DFT results

| Formula | Space group | Case | Functional | Remark | Result |
|---|---|---|---|---|---|
| Si2GeN4 | P2_1/m, #11 | +3.6% [100]/[010] shear strain | GFN1-xTB (tight binding) | - | hole mass (harmonic mean over directions) 2.062 m_e; energy relative to the unstrained cell 2.795 meV/atom; shear stress 2.102 GPa |
| BaSrHf2O6 | R3m | - | PBE | doubtful | hole mass (harmonic mean over directions) 1.184 m_e |
| caesium peroxide (CsO) | Immm, #71 | cell parameters taken from RbO | optB86b-vdW | - | hole mass (harmonic mean over directions) 1.314 m_e |
| M'-lutetium orthotantalate | - | +1% (001) biaxial strain | PBEsol | - | hole mass (harmonic mean over directions) 2.174 m_e; energy relative to the unstrained cell 1.557 meV/atom; mean in-plane stress, positive in tension 2.411 GPa |
| monoclinic zirconium(IV) oxide | P2_1/c, #14 | -3% (001) biaxial strain | LDA | doubtful | hole mass (harmonic mean over directions) 2.075 m_e |
| GeSi13 | R3m, #160 | - | optB88-vdW | - | hole mass (harmonic mean over directions) 0.228 m_e |
| B3 beryllium monosulfide | - | -3% strain applied along the [001] axis | PBE | - | hole mass (harmonic mean over directions) 0.455 m_e; energy relative to the unstrained cell 4.979 meV/atom; uniaxial stress, positive in tension -3.555 GPa |
| Ga2S2Te | I4_1md, #109 | - | LDA | doubtful | hole mass (harmonic mean over directions) 1.765 m_e |
| CsKAgInCl6 | P4_2/mmc, #131 | - | PBEsol | doubtful | hole mass (harmonic mean over directions) 0.642 m_e |
| InGa2Al2P5 | Cm, #8 | cell parameters taken from InGa2Al2As5 | PBE | - | hole mass (harmonic mean over directions) 0.184 m_e |
| ordered Hf0.75Ti0.25O2 | C222, #21 | +1% (001) biaxial strain | LDA+U | doubtful | hole mass (harmonic mean over directions) 2.815 m_e |
| Mg2Hg2SeTe3 | Pmm2, #25 | - | PBE | - | hole mass (harmonic mean over directions) 0.140 m_e |
| MgCdZnO3 | P3m1, #156 | -1% (11-20) biaxial strain | LDA | doubtful | hole mass (harmonic mean over directions) 1.128 m_e |
| WMoS2Se2 | P-6m2 | - | GFN1-xTB (tight binding) | - | hole mass (harmonic mean over directions) 1.048 m_e; shear modulus (Hill average) 29.95 GPa; Young's modulus (Hill average) 75.82 GPa; elastic constant C11 166.7 GPa; elastic constant C12 31.82 GPa |
| MgZnSi2As4 | I-4, #82 | -3.6% strain applied along the [110] axis | r2SCAN | - | hole mass (harmonic mean over directions) 0.250 m_e; energy relative to the unstrained cell 9.501 meV/atom; uniaxial stress, positive in tension -3.817 GPa |
| KLaTi2O6 | Fm-3m | - | AM05 | doubtful | hole mass (harmonic mean over directions) 1.219 m_e |